GaAs:Zr (F-43m, [Zr] = 1.4×10²¹ cm⁻³, 6.25% of the Ga sublattice), periodic charge-neutral doping, pristine r2SCAN lattice constants, SOC not included; HSE06 on r2SCAN geometries (remark: not checked against measurements); average energy of the third-lowest majority-spin Zr-d-derived state in the conduction band, referenced to the valence band maximum 4.33 eV; bottom of the third-lowest majority-spin Zr d level in the conduction band (above the valence band edge) 4.33 eV; top of the third-lowest majority-spin Zr d level in the conduction band (above the valence band edge) 4.33 eV; occupation of the third-lowest majority-spin Zr d level in the CB 0.0 %; share on Zr of the third-lowest majority-spin Zr d level in the conduction band 38 %